DFT results

| Formula | Case | Theory | Remark | E_seg (best site, relative to the matching site in bulk RuAl, negative if bound) [eV] |
|---|---|---|---|---|
| Ag substituting for Ru at the Σ3 (112)[1-10] symmetric tilt grain boundary in CsCl-type RuAl | 1.15 solute atoms per nm² | RPBE | not checked against measurements; the solute's site lies off the boundary plane | -0.08 |